Calculated properties

1. MnIr4 (space group No. 87): AM05 (remark: not the ground state) density of states within about 0.4 eV of the Fermi level 0.999 states/eV per atom, spin polarisation near the Fermi level 19.23 %, largest spin moment on one atom 2.785 μB
2. Au4SnPbSb4 (space group No. 12): DFT-HSE06 density of states within about 0.4 eV of the Fermi level 0.401 states/eV per atom, energy of mixing from Au2SnSb2 and Au2PbSb2 in the R-3m structure 1.168 meV/atom
3. Ca4GeP (space group No. 123): DFT-PBEsol density of states within about 0.4 eV of the Fermi level 0.392 states/eV per atom
4. Hf4NbMoC6 (space group No. 12): DFT (LDA) density of states within about 0.4 eV of the Fermi level 0.273 states/eV per atom
5. Y2IrAuC (space group No. 123): DFT-HSE06 density of states within about 0.4 eV of the Fermi level 0.267 states/eV per atom
6. RuIr2 (space group No. 63): r²SCAN-L density of states within about 0.4 eV of the Fermi level 1.118 states/eV per atom
7. SrSnAs (space group No. 11): BLYP density of states within about 0.4 eV of the Fermi level 0.415 states/eV per atom
8. Mg2TiPb (space group No. 12): HISS density of states within about 0.4 eV of the Fermi level 0.326 states/eV per atom
9. WRuPtNi (space group No. 47): DFT-r2SCAN density of states within about 0.4 eV of the Fermi level 0.809 states/eV per atom, highest zone-centre vibration of the computed cell 231.7 cm⁻¹, energy of mixing from WRu2Ni and WPt2Ni in the P4/mmm structure -70.70 meV/atom
10. Ti3MnAu8 (space group No. 71): DFT-r2SCAN density of states within about 0.4 eV of the Fermi level 0.432 states/eV per atom, spin polarisation near the Fermi level 27.98 %, highest zone-centre vibration of the computed cell 236.3 cm⁻¹, largest spin moment on one atom 4.377 μB, energy of mixing from MnAu2 and TiAu2 in the I4/mmm structure -4.578 meV/atom
11. PdPt3As8 (space group No. 148): DFT-PBEsol (remark: doubtful) density of states within about 0.4 eV of the Fermi level 0.107 states/eV per atom
12. Y4Hf3ZrPb4 (space group No. 12): HISS density of states within about 0.4 eV of the Fermi level 0.832 states/eV per atom
13. MoCo5RhGa (space group Pmmm): DFT-r2SCAN (remark: doubtful) density of states within about 0.4 eV of the Fermi level 0.940 states/eV per atom, spin polarisation near the Fermi level -45.99 %, highest zone-centre vibration of the computed cell 261.9 cm⁻¹, largest spin moment on one atom 1.454 μB
14. Ni2InSn (space group No. 123): DFT-r2SCAN density of states within about 0.4 eV of the Fermi level 0.341 states/eV per atom
15. Pt2CoNiCu2Al4 (space group No. 8): DFT-r2SCAN density of states within about 0.4 eV of the Fermi level 0.544 states/eV per atom, highest zone-centre vibration of the computed cell 401.8 cm⁻¹, energy of mixing from PtNiCuAl2 and PtCoCuAl2 in the P3m1 structure 0.478 meV/atom
16. Y3Zn2CdIn6 (space group No. 12), uniaxial [010] strain of +2%: DFT-PBEsol density of states within about 0.4 eV of the Fermi level 0.366 states/eV per atom, energy relative to the unstrained cell 2.799 meV/atom, uniaxial stress, positive in tension 2.008 GPa
17. MnFeAl3 (space group No. 63): LDA+SOC density of states within about 0.4 eV of the Fermi level 0.903 states/eV per atom, largest spin moment on one atom 1.073 μB, largest orbital moment on one atom, in size 0.031 μB
18. Pt4SiGe (space group No. 74): LDA (VWN) density of states within about 0.4 eV of the Fermi level 0.249 states/eV per atom
19. HfZrV10 (space group No. 12), (001)-plane biaxial strain: +1.6%, cell clamped out of plane: r²SCAN+SOC density of states within about 0.4 eV of the Fermi level 1.594 states/eV per atom
20. LaY3Sc4Sb4 (space group No. 107): DFT-PBEsol density of states within about 0.4 eV of the Fermi level 0.956 states/eV per atom, shear modulus (Hill average) 41.83 GPa, Young's modulus (Hill average) 105.6 GPa, highest zone-centre vibration of the computed cell 251.9 cm⁻¹, energy of mixing from YScSb and LaScSb in the P4/nmm structure 13.33 meV/atom, Poisson's ratio (Hill average) 0.262
21. Ti6Ru2ZnCd3 (space group No. 107): DFT-PBEsol density of states within about 0.4 eV of the Fermi level 0.880 states/eV per atom, shear modulus (Hill average) 52.40 GPa, Young's modulus (Hill average) 139.3 GPa, highest zone-centre vibration of the computed cell 295.5 cm⁻¹, energy of mixing from Ti3RuZn2 and Ti3RuCd2 in the P4/mmm structure 16.68 meV/atom, Poisson's ratio (Hill average) 0.329
22. Ti2Ge (space group I4/mcm): DFT-HSE06 density of states within about 0.4 eV of the Fermi level 0.387 states/eV per atom, highest zone-centre vibration of the computed cell 351.3 cm⁻¹
23. TiZn2Ge (space group No. 12): BEEF-vdW density of states within about 0.4 eV of the Fermi level 0.420 states/eV per atom
24. Sc6Bi2SbS3 (space group No. 12): LDA (VWN) density of states within about 0.4 eV of the Fermi level 0.521 states/eV per atom
25. Ba2Te2SeS3 (space group No. 42): DFT (LDA) density of states within about 0.4 eV of the Fermi level 0.217 states/eV per atom
26. Cu2PbGe3As6 (space group No. 1): DFT-PBEsol density of states within about 0.4 eV of the Fermi level 0.162 states/eV per atom, highest zone-centre vibration of the computed cell 266.3 cm⁻¹, energy of mixing from CuGe2As3 and CuPb2As3 in the Cc structure 11.06 meV/atom
27. Ta5MoN6 (space group No. 189): SCAN density of states within about 0.4 eV of the Fermi level 0.233 states/eV per atom
28. Pt3Au6ZnHg2 (space group No. 35): DFT-r2SCAN density of states within about 0.4 eV of the Fermi level 0.299 states/eV per atom, highest zone-centre vibration of the computed cell 164.4 cm⁻¹, energy of mixing from PtAu2Zn and PtAu2Hg in the P4mm structure 14.30 meV/atom
29. LaPd2As2 (space group No. 69): DFT-HSE06 density of states within about 0.4 eV of the Fermi level 0.236 states/eV per atom
30. SnPt4S3Se7 (space group No. 156): DFT (LDA) (remark: doubtful: it relaxed to a cell whose proportions differ from the given one's by over 8%) density of states within about 0.4 eV of the Fermi level 0.266 states/eV per atom
31. Ga2AlN2Sb (space group Cm): DFT-PBEsol density of states within about 0.4 eV of the Fermi level 0.192 states/eV per atom, highest zone-centre vibration of the computed cell 594.6 cm⁻¹
32. HfTiSn2S4Se4 (space group No. 1): vdW-DF-cx density of states within about 0.4 eV of the Fermi level 0.260 states/eV per atom